SbVTe3Se, sheet by SevenNet-0 (machine-learned potential) -> mixing enthalpy ΔH_mix with respect to SbVSe4 and SbVTe4 in the same 2D structure -10.84 meV atom⁻¹